Simulation summary

Task: estimate the HSE06 ΔSCF result for a Ge atom (bonded to 3 Ge at 2.46 to 2.51 Å; 0.0 Å from the defect's centre; 2.0 Å into the Ge from the interface) at a Ge dangling bond (backed by three Ge) (charge -1; 2.0 Å into the Ge from the interface) in a stack of GeO2 on Ge(001) (model 2) (remark: atoms' shifts narrowly missed their lab check; one small model of the interface).
Answer: BE(Ge 2p) − mean BE(Ge 2p inside defect-free Ge) -1.17 eV